{"formula": "Si3GeSn2", "sg": "Imm2", "xc": "DFT-LDA", "density of states within about 0.2 eV of the Fermi level [states/eV per atom]": 0.079}
{"formula": "tantalum niobium nitride TaNbN", "sg": "P3m1", "xc": "GGA-PBE", "density of states within about 0.2 eV of the Fermi level [states/eV per atom]": 0.400, "mean Fermi velocity [10⁵ m/s]": 6.224}
{"formula": "MnGa intermetallic", "sg": "P4/mmm", "case": "same cell size and shape as TiGa", "xc": "PW91", "density of states within about 0.2 eV of the Fermi level [states/eV per atom]": 0.593, "mean Fermi velocity [10⁵ m/s]": 4.459, "spin polarisation near the Fermi level [%]": -32.66, "largest spin moment on one atom [μB]": 2.856}
{"formula": "TiNbO4", "sg": "I-4m2", "case": "+4.5% uniaxial strain along [001]", "xc": "AM05", "density of states within about 0.2 eV of the Fermi level [states/eV per atom]": 0.627, "spin polarisation near the Fermi level [%]": 67.54, "largest spin moment on one atom [μB]": 0.435}
{"formula": "beta′-AgZn", "sg": "Pm-3m", "case": "under uniaxial strain of +2% in the [111] direction", "xc": "GGA-PBEsol", "density of states within about 0.2 eV of the Fermi level [states/eV per atom]": 0.244, "mean Fermi velocity [10⁵ m/s]": 14.51, "energy relative to the unstrained cell [meV/atom]": 3.370, "uniaxial stress, positive in tension [GPa]": 3.416}
{"formula": "lanthanum cobalt copper antimonide La2CoCuSb4", "sg": "P-4m2", "case": "(001) biaxial strain, ε = +1.5%", "xc": "WC", "density of states within about 0.2 eV of the Fermi level [states/eV per atom]": 0.668, "spin polarisation near the Fermi level [%]": -36.13}
{"formula": "VCoB2", "sg": "I-4m2", "case": "at 7.5 GPa", "xc": "GGA-PBEsol", "density of states within about 0.2 eV of the Fermi level [states/eV per atom]": 0.485}
{"formula": "Mn2PtNi intermetallic", "sg": "Pmmm", "case": "(001) biaxial strain, ε = +1.5%", "xc": "r2SCAN meta-GGA", "remark": "doubtful", "density of states within about 0.2 eV of the Fermi level [states/eV per atom]": 1.294, "mean Fermi velocity [10⁵ m/s]": 2.180}
{"formula": "hafnium zirconium titanium nitride HfZr3TiN5", "sg": "Cm", "case": "under uniaxial strain of +1.2% in the [001] direction", "xc": "GGA-PBEsol", "density of states within about 0.2 eV of the Fermi level [states/eV per atom]": 0.362, "energy relative to the unstrained cell [meV/atom]": 1.635, "uniaxial stress, positive in tension [GPa]": 3.961}
{"formula": "bismuth tantalum selenide BiTaSe4", "case": "isolated sheet, uniaxial strain of +1% in the sheet plane, transverse to the shortest primitive vector", "xc": "MS2", "density of states within about 0.2 eV of the Fermi level [states/eV per atom]": 0.271}
{"formula": "BAlSb2", "sg": "R3m", "case": "(0001) biaxial strain, ε = +1%", "xc": "GGA-PBE", "remark": "doubtful: the average over energy may be far from the value at the Fermi level itself, and can even change the other way", "density of states within about 0.2 eV of the Fermi level [states/eV per atom]": 0.039}
{"formula": "CuPt-ordered Ga2AsSb", "sg": "R3m", "case": "under uniaxial strain of -1.5% in the [0001] direction", "xc": "PBEsol+D3", "density of states within about 0.2 eV of the Fermi level [states/eV per atom]": 0.026}
{"formula": "GeSiCSn", "sg": "P3m1", "case": "P = 3 GPa", "xc": "GGA-PBE", "density of states within about 0.2 eV of the Fermi level [states/eV per atom]": 0.181}
{"formula": "IrCu intermetallic", "sg": "P-6m2", "case": "(0001) biaxial strain, ε = +0.75%", "xc": "r2SCAN meta-GGA", "density of states within about 0.2 eV of the Fermi level [states/eV per atom]": 1.178, "mean Fermi velocity [10⁵ m/s]": 3.004, "energy relative to the unstrained cell [meV/atom]": 2.498, "mean in-plane stress, positive in tension [GPa]": 3.758}
{"formula": "B11 TiAg", "sg": "P4/nmm", "xc": "GGA-PBEsol", "density of states within about 0.2 eV of the Fermi level [states/eV per atom]": 0.464, "mean Fermi velocity [10⁵ m/s]": 3.969}
{"formula": "gold lead phosphide Au2PbP2", "sg": "Cmcm", "case": "(001) biaxial strain, ε = -0.75%", "xc": "GGA-PBEsol", "density of states within about 0.2 eV of the Fermi level [states/eV per atom]": 0.328, "energy relative to the unstrained cell [meV/atom]": 1.362, "mean in-plane stress, positive in tension [GPa]": -1.389}